{"formula": "[Fe(C10H12N2O8)]²⁻ dianion in the aqueous phase", "case": "distorted octahedral, quintet, ligand bound by 2 amine N and 4 carboxyl O; ligand, in any protonation state: ethylenediaminetetraacetate", "xc": "ωB97M-V/SMD//B3LYP-D4 with no outer waters", "intrinsic atomic orbital charge on Fe [e]": 1.37, "intrinsic atomic orbital charge on the ethylenediaminetetraacetate ligand [e]": -3.37, "spin population on Fe": 3.75}